1. Y8InSn5 in I-4, tetragonal, neutral Sn monovacancy (V_Sn) (site 2 of 2), supercell of 28 atoms: HSE06 (remark: doubtful: the average over energy may be far from the value at the Fermi level itself, and can even change the other way) DOS within ~0.4 eV of E_F 0.458 states/eV per atom
2. WP2 in Cmc21, C substituting for P (5-fold site), 4.17% C: HSE06 DOS within ~0.4 eV of E_F 0.147 states/eV per atom
3. La6NbO12 in R-3, rhombohedral, Se substitutional on O (Se_O) (next to 4 La), x_Se = 8.33%: PBEsol DOS within ~0.4 eV of E_F 0.212 states/eV per atom
4. Ti4WRh3 in P4/mmm, tetragonal: TM DOS within ~0.4 eV of E_F 0.919 states/eV per atom
5. Nb6WIr in Amm2, orthorhombic, neutral Nb monovacancy (V_Nb) (site 2 of 4), supercell of 32 atoms: r2SCAN+SOC DOS within ~0.4 eV of E_F 0.695 states/eV per atom
6. V2Mo in Fd-3m, cubic: PBEsol DOS within ~0.4 eV of E_F 0.841 states/eV per atom
7. BaSi2 in P6/mmm, hexagonal, Rb substitutional on Ba (Rb_Ba), 1 out of 12: r²SCAN DOS within ~0.4 eV of E_F 0.505 states/eV per atom
8. Y3Pt2Ni in P21/m, monoclinic, Sc substitutional on Y (Sc_Y) (next to 1 Ni and 6 Pt), 1 out of 12: PBEsol DOS within ~0.4 eV of E_F 0.640 states/eV per atom
9. perovskite LaNiO3 in R-3c, rhombohedral: HSE06 DOS within ~0.4 eV of E_F 0.208 states/eV per atom
10. Cu6As2PS7 in P1, close pair: PBEsol DOS within ~0.4 eV of E_F 0.309 states/eV per atom
11. W4CoCuAl10 in Pmmm, orthorhombic: rVV10 DOS within ~0.4 eV of E_F 0.344 states/eV per atom, spin polarization P close to the Fermi level -41.45 %, largest atomic spin magnetic moment 1.426 μ_B
12. Rh in Fm-3m, cubic, Zr on a lattice site (Zr_Rh), 1 out of 27: PBEsol DOS within ~0.4 eV of E_F 1.300 states/eV per atom
13. Y3Ag2Si4 in C2/m, Al substituting for Si (next to 2 Ag and 1 Si), 1 in 12: r2SCAN+rVV10+SOC DOS within ~0.4 eV of E_F 0.373 states/eV per atom
14. Au6Ag in P4/mmm, tetragonal, Ni substitutional on Ag (Ni_Ag), 1 out of 4: LDA DOS within ~0.4 eV of E_F 0.318 states/eV per atom
15. Pt2NiAl3 in R3m, rhombohedral, neutral Pt monovacancy (V_Pt) (next to 5 Al and 3 Ni), supercell of 24 atoms: r2SCAN+SOC DOS within ~0.4 eV of E_F 0.516 states/eV per atom
16. Ba6PtAu2Zn in R3, rhombohedral, neutral Zn-on-Au antisite defect (Zn_Au) (next to 1 Zn), supercell of 30 atoms: vdW-DF2 DOS within ~0.4 eV of E_F 0.861 states/eV per atom